At the r²SCAN level, N bound to the Al vacancy in cubic OsAl (space group Pm-3m) (N next to 2 Al and 3 Os, one Os atom moved from its own site to a site of Al) shows a vibrational energy ħω of N in the fixed host (lowest of three modes) of 56 meV, a vibrational energy ħω of N in the fixed host (middle of three modes) of 66 meV and a vibrational energy ħω of N in the fixed host (highest of three modes) of 102 meV.
At the r²SCAN level, N migration by the interstitial mechanism in Rh (space group Fm-3m) (at the highest saddle for diffusion in three dimensions, N next to 3 Rh) shows a vibrational energy ħω of N in the fixed host (lower of two modes across the path) of 87 meV and a vibrational energy ħω of N in the fixed host (higher of two modes across the path) of 87 meV.
According to r²SCAN, N bound to the Al vacancy in tetragonal titanium trialuminide (space group I4/mmm) (the lowest of the inequivalent Al sites, N next to 3 Al and 2 Ti) has a vibrational energy ħω of N in the fixed host (lowest of three modes) of 48 meV, a vibrational energy ħω of N in the fixed host (middle of three modes) of 56 meV and a vibrational energy ħω of N in the fixed host (highest of three modes) of 78 meV.
According to r²SCAN, N bound to the Al vacancy in tetragonal titanium aluminide (space group P4/mmm) (N next to 1 Al and 4 Ti) (remark: run without spin, though r2SCAN would give the crystal moments) has a vibrational energy ħω of N in the fixed host (lowest of three modes) of 56 meV, a vibrational energy ħω of N in the fixed host (middle of three modes) of 72 meV and a vibrational energy ħω of N in the fixed host (highest of three modes) of 72 meV.
At the r²SCAN level, N migration by the interstitial mechanism in AuAl2 (space group Fm-3m) (at the highest saddle for diffusion in three dimensions, N next to 2 Al and 1 Au) shows a vibrational energy ħω of N in the fixed host (lower of two modes across the path) of 37 meV and a vibrational energy ħω of N in the fixed host (higher of two modes across the path) of 88 meV.
According to r²SCAN, an interstitial N atom (N_i) in hexagonal palladium silicide (space group P-62m) (most stable site, N next to 2 Si) has a vibrational energy ħω of N in the fixed host (lowest of three modes) of 23 meV, a vibrational energy ħω of N in the fixed host (middle of three modes) of 23 meV and a vibrational energy ħω of N in the fixed host (highest of three modes) of 90 meV.
According to r²SCAN, an interstitial N atom (N_i) in cubic aluminum (space group Fm-3m) (most stable site, N next to 4 Al) has a vibrational energy ħω of N in the fixed host (lowest of three modes) of 73 meV, a vibrational energy ħω of N in the fixed host (middle of three modes) of 73 meV and a vibrational energy ħω of N in the fixed host (highest of three modes) of 73 meV.
At the r²SCAN level, N diffusing interstitially in orthorhombic nickel monosilicide (space group Pnma) (at the highest saddle for diffusion along [100], N next to 2 Si and 2 Ni) shows a vibrational energy ħω of N in the fixed host (lower of two modes across the path) of 71 meV and a vibrational energy ħω of N in the fixed host (higher of two modes across the path) of 97 meV.
At the r²SCAN level, N diffusing interstitially in orthorhombic rhodium silicide (space group Pnma) (at the highest saddle for diffusion along [010], N next to 2 Si) shows a vibrational energy ħω of N in the fixed host (lower of two modes across the path) of 45 meV and a vibrational energy ħω of N in the fixed host (higher of two modes across the path) of 125 meV.
At the r²SCAN level, an interstitial N atom (N_i) in orthorhombic titanium disilicide (space group Fddd) (most stable site, N next to 2 Si and 1 Ti) shows a vibrational energy ħω of N in the fixed host (lowest of three modes) of 40 meV, a vibrational energy ħω of N in the fixed host (middle of three modes) of 89 meV and a vibrational energy ħω of N in the fixed host (highest of three modes) of 94 meV.
At the r²SCAN level, N trapped at a vacancy in V (space group Im-3m) (N next to 5 V) (remark: run without spin, though r2SCAN would give the crystal moments) shows a vibrational energy ħω of N in the fixed host (lowest of three modes) of 58 meV, a vibrational energy ħω of N in the fixed host (middle of three modes) of 73 meV and a vibrational energy ħω of N in the fixed host (highest of three modes) of 73 meV.
At the RPBE level, N bound to a monovacancy in hexagonal cobalt (space group P6_3/mmc) (ferromagnetic, N next to 5 Co) shows a vibrational energy ħω of N in the fixed host (lowest of three modes) of 47 meV, a vibrational energy ħω of N in the fixed host (middle of three modes) of 72 meV and a vibrational energy ħω of N in the fixed host (highest of three modes) of 73 meV.
At the r²SCAN level, an interstitial N atom (N_i) in cubic iridium (space group Fm-3m) (most stable site, N next to 4 Ir) shows a vibrational energy ħω of N in the fixed host (lowest of three modes) of 90 meV, a vibrational energy ħω of N in the fixed host (middle of three modes) of 90 meV and a vibrational energy ħω of N in the fixed host (highest of three modes) of 90 meV.
At the r²SCAN level, an interstitial N atom (N_i) in tetragonal copper dialuminide (space group I4/mcm) (most stable site, N next to 4 Al) shows a vibrational energy ħω of N in the fixed host (lowest of three modes) of 68 meV, a vibrational energy ħω of N in the fixed host (middle of three modes) of 68 meV and a vibrational energy ħω of N in the fixed host (highest of three modes) of 74 meV.